Computed values

(0001)-oriented wurtzite Al0.67Sc0.33N between short-circuited titanium-terminated TiN(111) electrodes, 8 cation planes thick, ordered alloy with zigzag chains of the rarer cation, rock-salt TiN strained to fit the film, abrupt single-domain model, with Al in place of all the outermost cations at its top interface, polarized toward the top interface, planes counted from the interface that the polarization points away from by r2SCAN+rVV10 (remark: not checked against measurements; the electrode is strained by up to 5.6%) -> polar cation–anion offset (out of plane, cation plane no. 7) 0.53 Å, polar cation–anion offset (out of plane, cation plane no. 8) 0.55 Å